We ran MACE-MPA-0 (machine-learned potential) on CuCrSnSe4 (Imma, no. 74) and found that its V/N is 22.4 Å³/atom.
When PtNi3 (I4/mmm, no. 139) (ferromagnetic configuration) is calculated with LDA, the mean density of states in a window of roughly ±0.4 eV centred on EF is 1.582 states/eV per atom, the spin polarisation of the electronic states near the Fermi level is -47.42 % and the maximum site-projected spin moment is 0.638 Bohr magnetons.
When Nb2WMo4 (Fmm2) (+3.6% uniaxial strain along [010], other dimensions held) is calculated with r2SCAN, the mean density of states in a window of roughly ±0.2 eV centred on EF is 0.546 states/eV per atom, the strain-induced change in total energy is 21.79 meV atom⁻¹ and the σ (uniaxial, tension positive) is 11.69 GPa.
We ran SevenNet-l3i5 (machine-learned potential) on Ba2SrSn2O7 (I4/mmm) (remark: without LO-TO splitting) and found that its highest phonon wavenumber at q = 0 (without LO–TO splitting) is 690 1/cm.
When PuTe (plutonium telluride) (Pm-3m, no. 221) is calculated with BLYP, the elastic stiffness constant C12 is 24.98 GPa, the elastic stiffness constant C44 is 16.27 GPa, the maximum site-projected spin moment is 5.657 Bohr magnetons, the Poisson's ratio νH in the Hill approximation is 0.299, the polycrystalline longitudinal elastic wave velocity vl is 2.674 km/s and the S-wave velocity of the polycrystalline material is 1.431 km/s.
When Co6BPb2 (P-62m, no. 189) is calculated with PET-OMat-S (machine-learned potential), the V/N is 13.6 Å³/atom.
When Ga3Al2P2Sb3 (I-4m2) is calculated with r2SCAN, the computed energy gap is 0.55 eV.
When TaVMo (Imma, no. 74) (shear strain of +2.4% between the [010] and [001] directions) is calculated with MACE-MPA-0 (machine-learned potential), the strain-induced change in total energy is 2.565 meV atom⁻¹ and the shearing stress is 2.151 GPa.
We ran r2SCAN+SOC on Ti6RuTeSe (P-6, no. 174) and found that its V/N is 16.9 Å³/atom.
We ran r2SCAN on ordered Cd0.625Zn0.375Se0.75Te0.25 (R3m, no. 160) and found that its computed energy gap is 0.22 eV.
When TlSbF8 (Amm2, no. 38) is calculated with GW (G₀W₀@r2SCAN), the strong optical absorption onset E_onset at 10 μm⁻¹ is 6.492 eV, the reflectance (589 nm) is 4.335 %, the optical constant n at 589 nm is 1.526, the imaginary refractive index (589 nm) is 0.000, the optical constant n at 193 nm is 1.733 and the imaginary refractive index (193 nm) is 0.146.
When Rb2MgHgF6 (Fm-3m) is calculated with vdW-DF-cx, the softest optical mode frequency at q = 0 (negative if unstable) is 21.95 1/cm.
When Ba2SrAu3In9 (Fmm2) is calculated with r2SCAN, the E_form is -0.59 eV atom⁻¹.
When In5AlP5Sb (Pmm2, no. 25) (under uniaxial strain of +2% in the [100] direction) is calculated with r2SCAN, the strain-induced change in total energy is 2.881 meV atom⁻¹ and the σ (uniaxial, tension positive) is 1.772 GPa.
When Si2GeC3 (Cm, no. 8) (Cm ordering, 36% unlike pairs) is calculated with GAM (remark: doubtful: it includes the strain energy of another functional's geometry), the total energy minus that of the Cm configuration in which 50% of pairs are unlike is 5.174 meV atom⁻¹.
We ran N12-SX on NiPtAl12 (P-1, no. 2) and found that its computed energy gap is 0.00 eV.